Simulation summary

[r²SCAN on HSE06 geometries] α-Al2O3, native O interstitial, charge -1, spin 1/2, about C2 symmetry, nucleus: Al with 6 O at 1.86 to 1.99 Å, 2.78 Å from the atom with the most spin, mean of 2 alike (remark: this charge is never the stable one; the isotropic part lacks core polarization): isotropic ²⁷Al hyperfine coupling a = -0.55 MHz, axial ²⁷Al hyperfine coupling b (A∥ = a + 2b) = 0.54 MHz
[DD-PBE0 on HSE06 geometries] 2H-AlN, native N interstitial, charge +1, spin 1, about Cs symmetry, nucleus: Al with 4 N at 1.85 to 1.92 Å, 1.92 Å from the atom with the most spin (remark: the isotropic part lacks core polarization): isotropic ²⁷Al hyperfine coupling a = 20.0 MHz, axial ²⁷Al hyperfine coupling b (A∥ = a + 2b) = 4.32 MHz